First-principles data

1. orthorhombic La2Zn2Al3 (space group Cmcm): HSEsol K_0 69 GPa
2. CuIn2AsTe2 (space group F222): PET-OMat-S+D3(BJ) (machine-learned potential) K_0 50 GPa
3. cubic ZrV4W (space group F-43m): optB86b-vdW average DOS within approximately ±0.4 eV of the Fermi level 1.307 states/eV per atom
4. monoclinic WMoSTe3 (space group P21/m), freestanding sheet, 2 layers: HSEsol electron affinity χ 3.50 eV
5. Nb4InC2P (space group P-6m2), (11-20) surface, 4.8 Å film: HSEsol computed E_gap 0.00 eV
6. Ca2Pt3CuAs4 (space group C222), Si substituting for As (site 2 of 3), 1 in 12: DFT (PBEsol) average DOS within approximately ±0.4 eV of the Fermi level 0.351 states/eV per atom
7. monoclinic TiV4Cr (space group C2/m), (010) surface plane, 10.4 Å film: DFT (PBEsol) computed E_gap 0.00 eV
8. Au2InSn, (11-20)-oriented film, about 8 Å thick (on the ordered crystal's own axes), with Ag for the outermost In: hybrid DFT (HSE06) computed E_gap 0.00 eV
9. Ta5NbIn2 (space group I4/mmm): DFT (r2SCAN) aggregate shear-wave velocity V_S 2.410 km/s, Debye temperature derived from elastic moduli 301.5 K
10. cubic CaSiO3 perovskite (space group Pm-3m), Ir substituting for Si, 1 in 7: BLYP (remark: doubtful: it includes the strain energy of another functional's geometry) ΔE_sub 6.80 eV
11. monoclinic K2VBr6 (space group C2/m): WC average DOS within approximately ±0.2 eV of the Fermi level 0.720 states/eV per atom, spin polarization P close to the Fermi level 100 %, largest atomic spin magnetic moment 1.044 μB
12. Ni9Ga3BC2 (space group P-3m1): DFT (PBEsol) volume 10.5 Å3/atom
13. MgZn3Se4 (space group P-43m), neutral Mg vacancy, 32-atom cell: DFT (PBEsol) (remark: doubtful: the moment doesn't fit the electron count, so bands are partly filled on this k-mesh) total spin magnetic moment of the cell 0.592 μB, largest atomic spin magnetic moment 0.063 μB
14. rhombohedral RbTlI2 (space group R3m), (11-20) surface plane, 12.3 Å film: hybrid DFT (HSE06) E_surf 0.13 J m⁻²
15. epsilon-FeSi-type nickel monosilicide, (001) surface plane, 6.7 Å film: optPBE-vdW computed E_gap 0.00 eV; vs measured: bulk NiSi (Pnma): band gap 0 eV (metallic, no gap)
16. cubic hafnium dodecaboride (space group Fm-3m), (001) surface plane, 11.0 Å film: DFT (r2SCAN) mean nearest-neighbour distance 1.743 Å, height difference between the highest and lowest nuclei in the film 9.713 Å, separation of the closest pair of atoms 1.637 Å
17. orthorhombic Co5Pt6Cu (space group Cmmm): DFT (PBEsol) longitudinal sound velocity v_l (polycrystalline) 4.920 km/s, aggregate shear-wave velocity V_S 2.635 km/s, Debye temperature derived from elastic moduli 372.4 K
18. hexagonal Nb3AsSe3 (space group P63/m), tin substitutional on arsenic, 1 in 4: GFN1-xTB (tight binding) average DOS within approximately ±0.4 eV of the Fermi level 1.401 states/eV per atom
19. orthorhombic ZrPd2Cu (space group Pmmn), (100) surface plane, 9.1 Å film: MACE-MPA-0 (machine-learned potential) E_surf 1.44 J m⁻²
20. BaSrSi3 (space group Amm2): DFT (PBEsol) (remark: doubtful: the cell and its end members may not have kept one structure) E_mix (ref. Sr2Si3 and Ba2Si3, both Cmcm) 10.85 meV atom⁻¹
21. tetragonal AuAl (space group I4/mcm), zinc substitutional on aluminum, 1 in 16: DFT (r2SCAN) average DOS within approximately ±0.4 eV of the Fermi level 0.266 states/eV per atom
22. Zr2Co2Sn (space group P4/mbm), (101) surface, 11.9 Å film: r2SCAN+rVV10 average DOS within approximately ±0.2 eV of the Fermi level 0.796 states/eV per atom
23. cubic Yb4Bi3 (space group I-43d): hybrid DFT (HSE06) average DOS within approximately ±0.4 eV of the Fermi level 0.722 states/eV per atom
24. tetragonal AgGa6Sn (space group P4/mmm), magnesium substitutional on silver, 1 in 4: r2SCAN+SOC ΔE_sub -0.57 eV
25. tetragonal Ta4NiAl (space group P4/mcc), germanium substitutional on aluminum, 1 in 4: PET-OMAD-S (machine-learned potential) ΔE_sub -0.97 eV
26. monoclinic SrBiBS4 (space group C2/m): HSE12 computed smallest direct gap 2.930 eV, directional harmonic mean hole mass ⟨1/m_h*⟩⁻¹ 0.595 mₑ
27. tetragonal MgPd4Zn2Ga (space group P4/mmm), neutral gallium vacancy, 32-atom cell: DFT (r2SCAN) average DOS within approximately ±0.4 eV of the Fermi level 0.250 states/eV per atom
28. orthorhombic ScZnVO4 (space group Imma), neutral scandium on the vanadium site, 28-atom cell: AM05 average DOS within approximately ±0.4 eV of the Fermi level 0.305 states/eV per atom, spin polarization P close to the Fermi level 96.57 %, total spin magnetic moment of the cell 5.996 μB, largest atomic spin magnetic moment 1.701 μB
29. orthorhombic lanthanum orthotantalate: r2SCAN+D3(BJ)-ATM computed largest energy gap near the Fermi level 3.873 eV, computed energy gap between occupied and unoccupied states 3.873 eV
30. tetragonal Ga2PAs (space group P-4m2): DFT (r2SCAN) cell parameter a 3.930 Å, lattice constant c 11.12 Å
31. orthorhombic Hf2Ta2TeSe (space group Imma): rVV10 volume 22.7 Å3/atom
32. BaHAt (space group P4/nmm), (100) surface, 9.4 Å film: DFT (r2SCAN) IP 4.79 eV